Computed values

In4Pd6SnPb [C2/m], +1% biaxial strain in the (100) plane, other dimensions held by HSE06 → DOS within ~0.4 eV of EF 0.253 states/eV per atom
NaAgI6 [P-1], +1.5% biaxial strain in the (001) plane by MS-PBEl (remark: doubtful) → hole conductivity effective mass (directional harmonic mean) 0.519 mₑ
SrBi2TiO6 [R3, #146], at a pressure of 12 GPa by MACE-MPA-0 (machine-learned potential) → atomic volume 13.8 Å^3/atom
ZnO [P3m1, #156], +2.4% uniaxial deformation along [11-20] by PBEsol → energy at which optical absorption first reaches 10 per micrometre 2.510 eV, power reflection coefficient at 589 nm 14.09 %, refractive index at 589 nm 2.100, extinction coefficient κ (λ = 589 nm) 0.410, refractive index at 193 nm 2.057, extinction coefficient κ (λ = 193 nm) 0.626; vs measured: unstrained ZnO (hexagonal, P63mc): refractive index = 2.02 (anisotropic)
CrTi5HfN7 [R3m, #160] by HSE06 → calculated band gap 0.00 eV
MoAg [Pmma, #51] by SevenNet-0 (machine-learned potential) (remark: without LO-TO splitting) → highest-frequency Γ mode without LO–TO splitting 180 1/cm
B2 CaCd [Pm-3m, #221] by r²SCAN → heat of formation -0.38 eV/atom
CrNi3 [Pmmm], +1.5% biaxial strain in the (001) plane, other dimensions held by PBEsol → average Fermi velocity 2.394 10⁵ m/s, highest spin magnetic moment among all atomic sites 0.000 Bohr magnetons, strain energy per atom 7.884 meV atom⁻¹, average in-plane normal stress (+ tensile, − compressive) 8.312 GPa, spin polarization around the Fermi energy 6.24 %
Sc2CoAl [P4/mmm, #123] by MGGAC → calculated band gap 0.00 eV
SrCu2O4 [I41/a] by MACE-MPA-0 (machine-learned potential) → atomic volume 12.6 Å^3/atom
CuV2O6 [P-1, #2], +1% uniaxial deformation along [001] by HSE06 → longest O bond length in the first coordination shell 1.982 Å
Hf4TiSe8Te2 [P3m1, #156] by PET-OMAD-S (machine-learned potential) (remark: doubtful: it includes the strain energy of another functional's geometry) → heat of formation -1.17 eV/atom